| Compound | Space group | Theory | Remark | ω_max(Γ) [1/cm] |
|---|---|---|---|---|
| rhombohedral In₂Sb₂S₃Se₃ | #160 | r2SCAN+D3(BJ) | without LO-TO splitting | 278 |